First-principles data

Within PBE, Cu₂BaB₂O₆ (I4/mcm, #140) (remark: not the ground state; doubtful) is found to have a theoretical bandgap of 0.20 eV.
Mg3ZnCl8 (P1) was studied in SevenNet-l3i5 (machine-learned potential), where its mean atomic volume equals 32.3 Å3/atom.